Simulation summary

When Pr₃Al₄Si₆(101̄2) in P3̄m1 is calculated with r2SCAN meta-GGA, the work function is 3.68 eV.

When KPt₂(101̄1) in P6/mmm is calculated with GGA-PBE, the work function is 4.21 eV.

We ran GGA-PBE on CaCo₂Ge₂(001) in I4/mmm (alternative termination, non-spin-polarized) and found that its work function is 2.16 eV.

We ran r2SCAN+rVV10 on TiHg(001) in P4/nmm and found that its work function is 4.03 eV.